DFT results

CaPt$_2$Ga$_2$ (I4/mmm) | r²SCAN+rVV10 | volume: 18.8 Å³ per atom
Ga$_2$NbPO$_8$ (P$\bar{4}$) | DFT (PBEsol) | volume: 18.3 Å³ per atom
NbCr$_6$SnGe$_5$ (P$\bar{6}$m2) | DFT (r2SCAN) | volume: 14.3 Å³ per atom
Sc$_4$CoPd$_2$Zn (R$\bar{3}$m) | DFT (r2SCAN) | volume: 17.3 Å³ per atom
HfNbTi$_2$O$_8$ (Cmmm) | DFT (r2SCAN) | volume: 11.4 Å³ per atom
PbGe$_3$Si$_4$C$_4$Sn$_4$ (C2) | SevenNet-0 (machine-learned potential) | volume: 18.9 Å³ per atom
Co$_3$TlInO$_8$ (Cm) | PET-OMat-S (machine-learned potential) | volume: 11.1 Å³ per atom
LaY$_5$SbAs$_5$ (P1) | PET-OMAD-S (machine-learned potential) | volume: 25.4 Å³ per atom